## In3Pd4Hf (I4/mmm), neutral Pd-on-Hf antisite (Pd_Hf), 32-atom cell
r2SCAN+SOC results
electronic DOS in a window of about ±0.4 eV centered on the Fermi energy: 0.337 states/eV per atom

## Ni4CoFe (P3m1), Ru-on-Fe substitution (Ru_Fe), 11.1% Ru
r2SCAN results
electronic DOS in a window of about ±0.4 eV centered on the Fermi energy: 1.040 states/eV per atom
degree of spin polarisation around EF: -70.07 %
net spin magnetisation per cell: 65.72 Bohr magnetons
maximum site-projected spin moment: 2.883 Bohr magnetons

## Pd6Sn2Te (P-62m), Pb substituting for Pd (13-fold site), 1 in 18
r2SCAN results
electronic DOS in a window of about ±0.4 eV centered on the Fermi energy: 0.408 states/eV per atom

## RuWNbTi (Pmmm), neutral Ru-on-W antisite (Ru_W), 32-atom cell
LDA results
electronic DOS in a window of about ±0.4 eV centered on the Fermi energy: 0.576 states/eV per atom